## Na₂MnS₂O₈ [C2/c, monoclinic]
r2SCAN+U results
density: 3.07 g/cm³
energy above competing phases: 1 meV/atom

## Co₂CaO₄ [Pmmn, orthorhombic]
r2SCAN+U results
net moment: 0.0 μB per atom